Computed values

TiCu₄Al₃ (space group I4/mmm) by DFT (PBEsol) (remark: without LO-TO splitting) → highest-frequency Γ mode without LO–TO splitting 335 1/cm
Be2Si2P3Sb (space group C2) by N12 → atomic volume 17.6 Å3/atom
BaSrCa₂O₄ (space group Cmmm) by PBEsol+D3(BJ) → atomic volume 16.0 Å3/atom
orthorhombic InVO₄, +1.5% (100) biaxial strain, out-of-plane dimension fixed by DD-r2SCANH → calculated band-gap energy 5.86 eV
Ca₆SeS₅ (space group P6̄2m) by DFT (LDA) → θ_D from elastic constants 435.7 K
double perovskite Sr₂AlNbO₆, +4.5% [111] uniaxial strain by HSE06+BSE → binding energy of the lowest zero-momentum exciton 0.699 eV, index of refraction n at a wavelength of 589 nm accounting for electron-hole attraction 2.203
B₄NAs₂Bi (space group I4̄) by hybrid DFT (HSE06) → effective mass of electrons 0.31 m_e
Ga₂Te₅ (space group I4/m), -2.4% [001] uniaxial strain by DFT (PBEsol) → atomic volume 29.8 Å3/atom